compound	symmetry	case	method	result
MoCrO6	Pm	-	PBE0	calculated band gap 4.09 eV
A-type Gd2O3 (0001)	-	17.5 Å thick	PBEsol	ionization potential 5.85 eV